Crystal	Space group	Method	Remark	Energy relative to the composition-weighted average of InGaZnO4 and InAlZnO4 in their R3m forms [meV per atom]
monoclinic In3AlGa2Zn3O12	Cm	PW91	doubtful: it includes the strain energy of another functional's geometry	-2.710